[r²SCAN] hexagonal In2BeP2S (P-6m2): crystal density = 4.047 g/cm3, mean nearest-neighbour distance = 2.339 Å, cell length a = 4.029 Å, lattice parameter c = 9.712 Å, average of the 6 shortest interatomic distances from the In site = 2.748 Å